Si vacancy with added 2 H near the interface of SiO2 on the polar faces of 4H-SiC, 0.7 Å into the 4H-SiC from interface 1, the Si face, (0001), of 4H-SiC against SiO2; HSE (remark: one site in one model); total spin moment in charge state -2: 0.00 Bohr magnetons
W_Ga-H complex near the a-SiO₂/a-InGaZnO₄ interface, 0.3 Å into the amorphous InGaZnO4 from interface 1; HSE (remark: one site in one model; the passivant doesn't stay bonded at the defect; its depth differs with its charge); total spin moment in charge state +3: 1 Bohr magnetons; maximum Hirshfeld spin moment on a single atom (W), charge state +3: 0.76 Bohr magnetons